First-principles data

formula	symmetry	method	largest altermagnetic splitting [eV]	mean altermagnetic splitting [eV]	lead of the best altermagnetic order over the best other [meV per magnetic atom]
Ni2O(SO4)	I41/amd	r2SCAN+U	0.57	0.122	0.6